First-principles data

| compound | space group | case | theory | cell volume per atom [Å³ per atom] |
|---|---|---|---|---|
| Ba2TiSnO6 | P4/mmm | -0.8% biaxial strain in the (100) plane | DFT-PBEsol | 13.3 |
| hexagonal Y2O2S | - | (11-20) plane strained biaxially by -1% | DFT-PBE | 16.4 |